Simulation summary

SiC (silicon carbide) in F-43m, No. 216, interstitial B at the core of the pure-edge Lomer dislocation with Si core atoms, Burgers vector 1/2⟨110⟩, line along ⟨110⟩, glide plane (001), core structure: 5/7 ring, one defect per 12.3 Å of line
functional: DFT (r2SCAN)
remark: this method missed its lab check in Si; the crystal between the cell's cores is strongly sheared
defect–dislocation interaction energy at EF = Eg/2 above the VBM, attraction counted as positive, charge +1 at the core and +3 in bulk: 4.16 eV
defect–dislocation binding energy for q = +1, positive for attraction: 4.53 eV

GaAs (gallium arsenide) in F-43m, No. 216, Ge_As at the Ga core of the 30° Shockley partial dislocation, Burgers vector 1/6⟨112⟩, line along ⟨110⟩, glide plane (111), core structure: glide set, with its core atoms paired along the line, one defect per 16.0 Å of line
functional: dielectric-dependent r2SCAN hybrid on r2SCAN geometries
remark: the same calculation in r2SCAN missed its lab check in Si; only the best place tried, as it's hardly bound or is repelled; includes the potential of a charged line, which depends on the cell
defect–dislocation interaction energy at EF = Eg/2 above the VBM, attraction counted as positive, charge +1 at the core and -1 in bulk: 0.01 eV